Simulation summary

We ran r2SCAN ΔSCF on an O atom (neighbours Zn at 2.12 Å (which has 4 O), In at 2.13 Å (5 O), In at 2.16 Å (5 O), Zn at 2.17 Å (5 O); 2.27 Å from the defect) at an O vacancy (charge +2; the missing O was bonded to 1 In and 3 Zn; nearest metals Zn at 2.0 Å, In at 2.3 Å, Zn at 2.4 Å, Zn at 2.5 Å and In at 3.6 Å) in amorphous indium gallium zinc oxide with an atomic ratio of In:Ga:Zn = 5:1:6 (remark: not checked against measurements; a learned potential made the glass; without the cell's charged background, about 0.2 eV higher per unit of positive charge) and found that its oxygen 1s core-level binding energy minus its mean value in the film without defects is 0.26 eV.
When an O atom (of a hydroxyl; neighbours In at 2.21 Å (which has 6 O), In at 2.33 Å (6 O), In at 2.44 Å (5 O); H at 1.005 Å; 1.01 Å from the defect) at interstitial H (charge +1; as a hydroxyl; nearest metals In at 2.5 Å, In at 2.6 Å, In at 2.7 Å, In at 2.7 Å and In at 3.0 Å) in amorphous indium gallium zinc oxide with an atomic ratio of In:Ga:Zn = 5:1:3 is calculated with r2SCAN ΔSCF (remark: a learned potential made the glass; without the cell's charged background, about 0.2 eV higher per unit of positive charge), the oxygen 1s core-level binding energy minus its mean value in the film without defects is 1.55 eV.
We ran HSE06 ΔSCF on r2SCAN+rVV10 geometries on an O atom (in C8H11O2Si; bonded to C and Si; accepting an H bond from O) of the adsorbed product of the step O-H* + SiPh(OMe)3 → O-SiPh(OMe)2* + MeOH on a-SiO2 with OH coverage of 4.1 nm⁻² (coverage = 0.69/nm2) (remark: not checked against measurements; one small patch, and a learned potential made the glass; the surface is metastable, as it has a lower form; the product may have lower forms) and found that its core-level O 1s binding-energy shift (relative to O bonded to C and Si in gaseous SiPh(OMe)3) is 0.58 eV.
When an O atom (bonded to 4 Al at 1.85 to 1.91 Å; 4.5 Å from the defect's centre; 3.5 Å into the amorphous Al2O3 from the interface) at an O vacancy (charge +2; 5.2 Å into the amorphous Al2O3 from the interface) in a stack of amorphous ZrO2 on an amorphous Al2O3 substrate is calculated with PBEsol ΔSCF on HSE06 geometries (remark: atoms' shifts narrowly missed their lab check; one small model of the interface; includes a wider rearrangement of the stack; includes this model's interface dipole), the O 1s core-electron binding energy shift (ΔCEBE), zeroed at the interior average of the amorphous ZrO2 film without the defect is 2.67 eV, the initial-state O 1s CLS vs. the mean line of the defect-free a-ZrO2 interior is 1.45 eV and the O 1s final-state shift, referenced to the mean peak position in the interior of the pristine amorphous ZrO2 is 1.22 eV.
When the O atom (of those within 4 Å) whose 1s level changes most at an O vacancy holding one H (charge +1) in amorphous indium gallium zinc oxide with an atomic ratio of In:Ga:Zn = 3:1:1 is calculated with HSE06 ΔSCF on r2SCAN geometries (remark: not checked against measurements; a learned potential made the glass; without the cell's charged background, about 0.2 eV higher per unit of positive charge; some sites include a lasting rearrangement of the glass), the ΔE_B(O 1s) relative to the O average in the defect-free film (mean of 12 sites) is 0.18 eV, the O 1s BE shift vs. the defect-free film's O mean (lowest of 12 sites) is -0.36 eV and the highest O 1s core-level shift among 12 sites, relative to the mean O 1s binding energy of the defect-free film is 1.10 eV.
We ran PBEsol ΔSCF on HSE06 geometries on an O atom (bonded to 1 Si at 1.61 Å and 1 In at 2.00 Å with an angle of 132°; 1.8 Å from the defect's centre; 0.9 Å into the amorphous SiO2 from the interface) at an O vacancy with added 2 H (charge +2; 1.0 Å into the amorphous SiO2 from the interface) in a stack of amorphous SiO2 on an amorphous InGaZnO4 substrate (remark: atoms' shifts narrowly missed their lab check; one small model of the interface; includes a wider rearrangement of the stack; includes this model's interface dipole) and found that its O 1s core-electron binding energy shift (ΔCEBE), zeroed at the interior average of the amorphous InGaZnO4 film without the defect is 1.27 eV, its initial-state O 1s CLS vs. the mean line of the defect-free a-InGaZnO4 interior is 0.30 eV and its O 1s final-state shift, referenced to the mean peak position in the interior of the pristine amorphous InGaZnO4 is 0.97 eV.
When an oxygen divacancy (VO–VO) in magnesium oxide (space group No. 225) (charge 0, atom: O with 6 Mg at 2.10 to 2.11 Å, 3.0 Å from the defect) is calculated with r2SCAN ΔSCF (remark: such values missed their lab check), the O 1s binding energy shift with respect to the pristine bulk is -0.11 eV, the initial-state contribution to the O 1s core-level shift relative to the perfect crystal is 0.04 eV and the final-state contribution to the O 1s core-level shift relative to the perfect crystal is -0.15 eV.
We ran PBEsol ΔSCF on HSE06 geometries on an O atom (bonded to 3 Al at 1.75 to 1.85 Å; 1.1 Å into the amorphous Al2O3 from the interface) in a stack of amorphous Al2O3 on β-Ga2O3(-201) (remark: atoms' shifts narrowly missed their lab check; one small model of the interface; the glass has partly ordered; includes this model's interface dipole) and found that its O 1s core-level shift (CLS) referenced to the mean binding energy within the β-phase Ga2O3 is 0.78 eV, its initial-state part of the O 1s shift (relative to the mean line inside the β-Ga2O3) is -0.25 eV and its final-state (screening) part of the O 1s shift (relative to the mean line inside the β-Ga2O3) is 1.03 eV.
We ran r2SCAN ΔSCF on an O atom (of a hydroxyl; neighbours In at 2.17 Å (which has 6 O), In at 2.21 Å (6 O), In at 2.63 Å (5 O); H at 0.972 Å; 0.97 Å from the defect) at an O vacancy holding two H (charge +2; as one H on metal and a hydroxyl; the missing O was bonded to 2 In, 1 Ga and 1 Zn; nearest metals Zn at 2.0 Å, Ga at 2.1 Å, In at 2.5 Å, In at 2.9 Å and Ga at 3.2 Å) in amorphous indium gallium zinc oxide with an atomic ratio of In:Ga:Zn = 1:2:1 (remark: a learned potential made the glass; without the cell's charged background, about 0.2 eV higher per unit of positive charge) and found that its oxygen 1s core-level binding energy minus its mean value in the film without defects is 1.40 eV.
We ran PBEsol ΔSCF on r2SCAN geometries on As on Zr's site in monoclinic ZrO2 (space group P21/c) (charge +1, atom: O with 3 Zr at 2.05 to 2.11 Å, 3.0 Å from the defect) (remark: such values missed their lab check) and found that its O 1s binding energy shift with respect to the corresponding site in the pristine bulk is -0.47 eV and its ΔE_B(O 1s) relative to the perfect-crystal O site average is -0.24 eV.
We ran r2SCAN ΔSCF on an O atom (of a hydroxyl; neighbours Zn at 2.09 Å (which has 4 O), In at 2.19 Å (6 O), In at 2.20 Å (6 O); H at 0.998 Å; 1.0 Å from the defect) at interstitial H (charge +1; as a hydroxyl; nearest metals In at 2.6 Å, Zn at 2.7 Å, In at 2.7 Å, In at 2.7 Å and In at 2.8 Å) in amorphous indium gallium zinc oxide with an atomic ratio of In:Ga:Zn = 2:1:2 (remark: a learned potential made the glass; without the cell's charged background, about 0.2 eV higher per unit of positive charge) and found that its oxygen 1s core-level binding energy minus its mean value in the film without defects is 1.10 eV.
When an O atom (bonded to 1 Al at 1.82 Å, 1 Ga at 1.90 Å and 1 In at 2.27 Å; bonded to the added Al; 6.5 Å into the amorphous InGaZnO4 from the interface) at Al on Ga's site with added H (charge +1; 6.1 Å into the amorphous InGaZnO4 from the interface) in a stack of amorphous HfO2 on an amorphous InGaZnO4 substrate is calculated with HSE06 ΔSCF (remark: atoms' shifts narrowly missed their lab check; one small model of the interface), the O 1s core-electron binding energy shift (ΔCEBE), zeroed at the interior average of the amorphous InGaZnO4 film without the defect is 1.27 eV.
When an O atom (bonded to 3 Hf at 2.02 to 2.40 Å; 3.8 Å from the defect's centre; 4.3 Å into the amorphous HfO2 from the interface) at a regular Hf atom (as a self-trapping site) (charge -1; spin moment 1 μB; 2.0 Å into the amorphous HfO2 from the interface) in a stack of amorphous HfO2 on an amorphous SiO2 substrate is calculated with HSE06 ΔSCF (remark: atoms' shifts narrowly missed their lab check; one small model of the interface; the mean of any spin-split line; includes a wider rearrangement of the stack), the O 1s core-level shift relative to the same atom in the defect-free structure is -0.23 eV.
We ran PBEsol ΔSCF on r2SCAN geometries on Sb substituting for La (SbLa) in A-type lanthana (charge 0, atom: O with 1 Sb at 2.05 Å and 3 La at 2.43 Å, 2.1 Å from the defect) (remark: such values missed their lab check) and found that its O 1s binding energy shift with respect to the corresponding site in the pristine bulk is 0.52 eV and its ΔE_B(O 1s) relative to the perfect-crystal O site average is 0.65 eV.
When an O atom (neighbours Ga at 1.94 Å (which has 4 O), Zn at 2.05 Å (4 O), Zn at 2.09 Å (5 O), Zn at 2.10 Å (5 O)) in amorphous GaZnO_x (Ga/Zn = 1/1) (defect-free, melt-quenched sample 1) is calculated with HSE06 ΔSCF on r2SCAN geometries (remark: not checked against measurements; a learned potential made the glass), the oxygen 1s core-level binding energy minus its mean value in the film without defects is -0.09 eV.
We ran HSE06 ΔSCF on r2SCAN geometries on the complex formed by Li substituting for Zn and Sn substituting for Ga (LiZn–SnGa) in IGZO (space group No. 10) (Ga and Zn ordered in rows, charge 0, atom: O with 1 Ga at 1.89 Å, 1 Zn at 2.01 Å, 1 Li at 2.08 Å and 1 Sn at 2.08 Å, 2.1 Å from the defect) (remark: such values missed their lab check) and found that its O 1s binding energy shift with respect to the corresponding site in the pristine bulk is 0.25 eV and its ΔE_B(O 1s) relative to the perfect-crystal O site average is 0.32 eV.
When an O atom (bonded to H and C) of intact adsorbed acetic acid on clean (110)-oriented NiAl surface (coverage = 1.08/nm2) is calculated with PBEsol ΔSCF on r2SCAN+rVV10 geometries (remark: not checked against measurements; at best metastable, as a reacted form is lower), the ΔBE(O 1s) vs. O bonded to H and C in AcOH(g), bare-surface work function added is -1.73 eV.
When an O atom (in C2F3O2; bonded to C, and to Ti of the surface) of the adsorbed product of the step OH* + CF3COOH → O2CCF3* + H2O on hydroxylated anatase TiO2(001) surface (4.7 terminal OH/nm²) (coverage = 0.78/nm2) is calculated with r2SCAN ΔSCF on r2SCAN+rVV10 geometries (remark: not checked against measurements; the real surface's full reconstruction is left out; the product may have lower forms), the O 1s core-level shift with respect to C-bound O in gaseous CF3COOH is -1.72 eV, the initial-state term of ΔE_B(O 1s) relative to O attached to C in CF3COOH gas is 0.52 eV and the O 1s final-state shift (screening part only) vs. C-bonded O in CF3COOH(g) is -2.24 eV.
When an O atom (neighbours In at 2.05 Å (which has 4 O), In at 2.12 Å (6 O), In at 2.20 Å (5 O); 2.12 Å from the defect) at an O vacancy (charge +2; the missing O was bonded to 4 In; nearest metals In at 2.2 Å, In at 2.5 Å, In at 2.9 Å, In at 3.0 Å and In at 3.6 Å) in amorphous In2O3 is calculated with LAK ΔSCF on r2SCAN geometries (remark: not checked against measurements; a learned potential made the glass; without the cell's charged background, about 0.2 eV higher per unit of positive charge), the oxygen 1s core-level binding energy minus its mean value in the film without defects is 0.58 eV.
We ran HSE06 ΔSCF on an O atom (bonded to 3 Hf at 2.08 to 2.48 Å and 1 In at 2.21 Å; 2.4 Å into the amorphous HfO2 from the interface) in a stack of amorphous HfO2 on an amorphous In2O3 substrate (remark: atoms' shifts narrowly missed their lab check; one small model of the interface; includes this model's interface dipole) and found that its O 1s CLS vs. mean BE inside a-In2O3 is 0.10 eV.
We ran PBEsol ΔSCF on r2SCAN geometries on interstitial H in alpha-SnO (space group P4/nmm) (charge +1, atom: O with 1 H at 0.99 Å and 3 Sn at 2.24 to 2.34 Å, 1.0 Å from the defect) (remark: such values missed their lab check) and found that its O 1s binding energy shift with respect to the pristine bulk is 1.46 eV.
We ran r2SCAN ΔSCF on an O atom (neighbours Zn at 1.88 Å (which has 4 O), In at 2.05 Å (4 O), In at 2.17 Å (6 O); 2.76 Å from the defect) at interstitial H (charge -1; as H on metal; nearest metals In at 2.0 Å, In at 2.0 Å, In at 2.3 Å, Zn at 3.0 Å and Zn at 3.0 Å) in amorphous indium gallium zinc oxide with an atomic ratio of In:Ga:Zn = 4:2:3 (remark: not checked against measurements; a learned potential made the glass; usually not the lowest form at this charge; includes a lasting rearrangement of the glass; without the cell's charged background, about 0.2 eV higher per unit of positive charge) and found that its oxygen 1s core-level binding energy minus its mean value in the film without defects is -0.81 eV.
When an O atom (bonded to C, and to Al of the surface) of intact adsorbed butanal on a-Al2O3 with OH coverage of 7.2 nm⁻² (coverage = 0.90/nm2) is calculated with r2SCAN ΔSCF on r2SCAN+rVV10 geometries (remark: not checked against measurements; one small patch, and a learned potential made the glass; the surface is metastable, as it has a lower form; less sure, as electrons probably drifted into a level that the hole pulls down), the core-level O 1s binding-energy shift (relative to O bonded to C in gaseous butanal) is 0.55 eV and the final-state (screening) part of the O 1s shift (relative to O bonded to C in gaseous butanal) is -1.33 eV.
We ran r2SCAN ΔSCF on r2SCAN+rVV10 geometries on an O atom (in OH; bonded to H, and to Si of the surface; accepting an H bond from O) of reacted H2O2 (split into OH (on Si) and OH (on Co and Si)) on clean Si-Co-Si trilayer-terminated CoSi2(111) (coverage = 0.91/nm2) (remark: not checked against measurements; other products may be lower) and found that its O 1s core-level shift (CLS) referenced to gas-phase H2O2 (O bonded to H and O) after addition of the adsorbate-free substrate's work function is -3.99 eV, its initial-state part of the O 1s shift (relative to O bonded to H and O in gaseous H2O2, after adding the adsorbate-free surface's work function) is -0.40 eV and its final-state (screening) part of the O 1s shift (relative to O bonded to H and O in gaseous H2O2, after adding the adsorbate-free surface's work function) is -3.59 eV.
We ran PBEsol ΔSCF on r2SCAN geometries on an O atom (bonded to 3 Hf at 2.01 to 2.29 Å; 4.2 Å into the amorphous HfO2 from the electrode's outer plane) in a stack of amorphous HfO2 between TiN(001) electrodes with 5.2 more O per nm² (remark: atoms' shifts narrowly missed their lab check; one small model of the interface; the stack has a lower, rebuilt form; the shift's zero is unsure by a few tenths of an eV) and found that its O 1s CLS vs. mean BE in a-HfO2 at 3–5.5 Å from the metal is 0.29 eV, its initial-state contribution to the O 1s core-level shift relative to the mean line in the amorphous HfO2 at 3 to 5.5 Å from the metal is 0.27 eV and its total minus initial-state O 1s core-level shift (both relative to the mean line in amorphous HfO2 at 3 to 5.5 Å from the metal) is 0.02 eV.
When an O atom (of a hydroxyl; neighbours In at 2.13 Å (which has 5 O), In at 2.25 Å (6 O), In at 2.53 Å (6 O); H at 0.978 Å; 0.98 Å from the defect) at interstitial H (charge +1; as a hydroxyl; nearest metals In at 2.4 Å, In at 2.6 Å, In at 2.7 Å, Zn at 2.7 Å and In at 3.1 Å) in amorphous In-Ga-Zn oxide (In:Ga:Zn = 4:1:1) is calculated with LAK ΔSCF on r2SCAN geometries (remark: a learned potential made the glass; without the cell's charged background, about 0.2 eV higher per unit of positive charge), the oxygen 1s core-level binding energy minus its mean value in the film without defects is 1.79 eV.
We ran PBEsol ΔSCF on r2SCAN geometries on an O atom (bonded to 4 Hf at 2.10 to 2.22 Å; 3.2 Å from the defect's centre; 4.3 Å into the monoclinic HfO2(010) from the electrode's outer plane) at interstitial O (1.5 Å into the monoclinic HfO2(010) from the electrode's outer plane) in a stack of monoclinic HfO2(010) between W(110) electrodes with 5.6 more O per nm² (remark: atoms' shifts narrowly missed their lab check; one small model of the interface) and found that its O 1s core-level shift relative to the same atom in the defect-free structure is 0.11 eV, its initial-state part of the defect-induced O 1s BE shift (same atom, with vs. without the defect) is 0.12 eV and its core-hole screening contribution to the O 1s shift with respect to the same atom in the absence of the defect is -0.01 eV.
When an O atom (bonded to 3 Ti at 2.05 to 2.36 Å and 1 Hf at 2.08 Å; 2.1 Å from the defect's centre; 1.3 Å outside the electrode's outer plane that the polarization points towards) at interstitial H (2.5 Å into the orthorhombic Hf0.5Zr0.5O2 from the electrode's outer plane that the polarization points towards) in a stack of TiN(111)/o-Hf0.5Zr0.5O2/TiN(111) heterostructure with extra O at an areal density of 5.6 nm⁻² is calculated with r2SCAN ΔSCF (remark: atoms' shifts narrowly missed their lab check; one small model of the interface; the oxide has a head-to-head domain wall; the shift's zero is unsure by a few tenths of an eV), the core-level O 1s binding-energy shift (relative to the mean line 3 to 5.5 Å from the metal in the orthorhombic Hf0.5Zr0.5O2 without the defect) is -0.34 eV.
We ran r2SCAN ΔSCF on an O atom (bonded to 2 Si at 1.62 to 1.64 Å with an angle of 130°; 4.7 Å into the amorphous SiO2 from the electrode's outer plane) in a stack of W(110)/a-SiO2/W(110) MIM structure with 1.8 added oxygen atoms per nm² (remark: atoms' shifts narrowly missed their lab check; one small model of the interface; the stack has a lower, rebuilt form; the shift's zero is unsure by a few tenths of an eV) and found that its O 1s CLS vs. mean BE in a-SiO2 at 3–5.5 Å from the metal is 0.08 eV.
We ran r2SCAN ΔSCF on HSE06 geometries on an O atom (bonded to 2 Hf at 1.97 to 2.03 Å with an angle of 111°; 1.2 Å into the amorphous HfO2 from the interface) in a stack of HfO2 on Ge(001) (remark: atoms' shifts narrowly missed their lab check; one small model of the interface) and found that its O 1s CLS vs. mean BE inside a-HfO2 is -1.09 eV.
We ran r2SCAN ΔSCF on HSE06+D3(BJ) geometries on an O atom (bonded to 2 Hf at 1.97 to 1.98 Å with an angle of 133°; 2.2 Å into the amorphous HfO2 from the interface) in a stack of amorphous HfO2 film on a monolayer of MoS2 (remark: atoms' shifts narrowly missed their lab check; one small model of the interface) and found that its O 1s CLS vs. mean BE inside a-HfO2 is -0.86 eV.
When an O atom (neighbours Ga at 1.80 Å (which has 4 O), Ga at 1.81 Å (4 O); 1.99 Å from the defect) at an O vacancy (charge 0; the missing O was bonded to 2 In and 1 Ga; nearest metals In at 1.7 Å, In at 1.7 Å, Ga at 2.6 Å, Ga at 3.1 Å and Ga at 3.3 Å) in amorphous In-Ga oxide (In:Ga = 2:1) is calculated with r2SCAN ΔSCF (remark: not checked against measurements; a learned potential made the glass; it may ionize in a larger cell), the oxygen 1s core-level binding energy minus its mean value in the film without defects is -0.62 eV.